{"formula": "V at the Σ5 symmetric tilt grain boundary with [001] tilt axis and (310) GB plane in bcc Mo", "case": "one solute per 0.78 nm² of boundary area", "xc": "r²SCAN", "remark": "only its sign was checked against measurements", "Rice-Wang change in the work of separation per solute atom (negative if embrittling) (solute at its most stable site on either fracture surface) [eV]": -0.08, "change in the work of separation per area (solute at its most stable site on either fracture surface) [J/m²]": -0.02}